DFT results

* Ir4MgSr2Ge3 (No. 115): r²SCAN interband ε2 (0.5 eV) 50, interband ε2 (0.75 eV) 36, interband ε2 (1 eV) 29, interband ε2 (1.25 eV) 25, interband ε2 (1.5 eV) 21, interband ε2 (2 eV) 18
* ZnRh2Ti2 (No. 71): r²SCAN interband ε2 (0.5 eV) 54, interband ε2 (0.75 eV) 50, interband ε2 (1 eV) 39, interband ε2 (1.25 eV) 26, interband ε2 (1.5 eV) 23, interband ε2 (2 eV) 19